Simulation summary

Experimentally, AlN (2H, P63mc) has a band gap of 6.2 eV (direct). According to B3LYP, hexagonal aluminum nitride (AlN) (space group P6$_3$/mmc) has a theoretical band-gap energy of 6.66 eV.
At the GGA-PBEsol level, cubic Mg-Ag-Cd compound Mg$_2$AgCd (space group Fm$\bar{3}$m) (at 8 GPa) shows an a-axis length of 6.492 Å, a density ρ of 6.528 g/cm3 and a mean nearest-neighbour (NN) spacing of 2.811 Å.
According to MACE-MPA-0 (machine-learned potential), KGdCo₂O₆ (space group No. 123) has a stiffness matrix element C44 of 86.01 GPa, a polycrystalline Poisson's ratio ν (Hill average) of 0.305, an isotropic aggregate V$_P$ of 6.136 km s⁻¹, a transverse sound velocity v$_t$ of the polycrystalline aggregate of 3.250 km s⁻¹ and a Debye temperature from elastic wave velocities of 484.8 K.
At the GGA-PBEsol level, Cd5S3Se2 (space group R3m) (+2% biaxial strain in the (0001) plane) shows an E(ε) − E(0) of 5.995 meV per atom and a mean in-plane stress σ$_∥$ (positive = tensile) of 1.828 GPa.
According to GGA-PBEsol, tetragonal AgO$_2$ (silver oxide) (space group P4$_2$/mnm) has a density ρ of 5.557 g/cm3, a mean nearest-neighbour (NN) spacing of 1.689 Å, an a-axis length of 4.576 Å, a cell parameter along the c axis of 3.993 Å and an average Ag-site bond length (6 nearest neighbors) of 2.252 Å.
According to r²SCAN, monoclinic TiTa$_2$NbC$_4$ (titanium tantalum niobium carbide) (space group C2/m) has a shortest center-to-vertex distance in the C coordination polyhedron of 2.192 Å and a longest C bond length in the first coordination shell of 2.249 Å.
According to SevenNet-l3i5 (machine-learned potential), cubic Fe$_3$Sb (iron antimonide) (space group Pm$\bar{3}$m) has a shear modulus (VRH average) of 37.21 GPa, an E$_{Hill}$ of 102.1 GPa, a stiffness matrix element C11 of 186.8 GPa, a stiffness matrix element C12 of 106.7 GPa, a stiffness matrix element C44 of 35.43 GPa and a polycrystalline Poisson's ratio ν (Hill average) of 0.372.
According to PBE+U+D3, orthorhombic CsCuO (cesium copper oxide) (space group Cmcm) has a theoretical lowest direct bandgap of 1.503 eV.
According to GGA-PBE, hexagonal CuCoS$_2$ (copper cobalt sulfide) (space group P$\bar{6}$m2) has a magnetic moment of 0.45 μB/atom.
At the r²SCAN level, hexagonal Ti$_4$AlC$_2$As (space group P$\bar{6}$m2) shows a mean atomic volume of 13.6 A^3/atom.
At the GGA-PBEsol level, Rb2GeSe3 (space group C2/m) (-1.5% biaxial strain in the (001) plane) shows an orientationally averaged effective hole mass (harmonic average) of 1.494 m₀, an E(ε) − E(0) of 1.447 meV per atom and a mean in-plane stress σ$_∥$ (positive = tensile) of -0.442 GPa.
According to r²SCAN, In3AlSb2As2 (space group C2) has a density ρ of 5.273 g/cm3, a mean nearest-neighbour (NN) spacing of 2.596 Å, an a-axis length of 13.84 Å, a b-axis lattice constant of 6.235 Å, a cell parameter along the c axis of 6.227 Å and a conventional unit-cell parameter β of 116.3 deg.
At the HSE level, cubic Cu$_4$OS (space group P$\bar{4}$3m) (+1% uniaxial strain along [111]) shows a theoretical band-gap energy of 2.39 eV.
According to SevenNet-l3i5 (machine-learned potential), orthorhombic ordered Hf$_{0.25}$Ti$_{0.75}$Si (space group Pmmm) (+1.5% biaxial strain in the (001) plane) has an E(ε) − E(0) of 2.046 meV per atom and a mean in-plane stress σ$_∥$ (positive = tensile) of 1.368 GPa.
According to HSE, orthorhombic titanium orthosilicate (TiSiO$_4$) (space group Ima2) (at 3 GPa) has a theoretical band-gap energy of 5.72 eV.
According to GGA-PBEsol, orthorhombic HfZrVN$_3$ (hafnium zirconium vanadium nitride) (space group Imm2) (+2% biaxial strain in the (001) plane) has a longest N bond length in the first coordination shell of 2.265 Å and an out-of-plane strain ε$_⊥$ for the (001) orientation of -1.450 %.
According to PET-MAD-S 1.6+D3(BJ) (machine-learned potential), beta-copper mercury iodide (space group I$\bar{4}$2m) (-2.4% uniaxial strain along [110]) has an E(ε) − E(0) of 2.012 meV per atom and a uniaxial stress (tension positive) of -0.845 GPa.
According to GGA-PBEsol, tetragonal LaBiV$_2$O$_8$ (lanthanum bismuth vanadium oxide) (space group I$\bar{4}$m2) has a mean atomic volume of 14.6 A^3/atom.
At the RPBE level, a freestanding sheet of CaCdCl$_4$ (calcium cadmium chloride) (+3% uniaxial strain in its plane, at right angles to a shortest lattice vector, other dimensions held) shows an electron affinity of 4.10 eV.
According to GGA-PBEsol, InBNP (space group P3m1) (on the lattice of GaBNP) has a mean nearest-neighbour (NN) spacing of 1.741 Å and an average In-site bond length (3 nearest neighbors) of 2.045 Å.
At the GGA-PBEsol level, PbBi2RuO6 (space group Pmm2) shows a D(E) averaged from about 0.2 eV below to about 0.2 eV above E$_F$ of 0.228 states/eV per atom.
At the r2SCAN+rVV10 level, trigonal Al$_2$NP (space group P3m1) shows a mean atomic volume of 14.9 A^3/atom.
At the WC level, lithium niobite (LiNbO$_2$) (+1% biaxial strain in the (0001) plane) shows an E(ε) − E(0) of 3.253 meV per atom and a mean in-plane stress σ$_∥$ (positive = tensile) of 5.248 GPa.
At the RPBE level, hcp aluminum (remark: without LO-TO splitting) shows a highest-frequency Γ mode without LO–TO splitting of 294 cm⁻¹.